DFT results

Compound, System, Method, Remark, Distance from Be to Se (the 4 nearest Se) [Å], Stretching force constant between Be and Se (the 4 nearest Se) [eV/Å²]
zinc-blende ZnSe, "beryllium dopant on a zinc site (Be_Zn), neutral", DFT (PBEsol), a lower structure may have been missed; this charge state may not be the stable one, 2.27, 3.1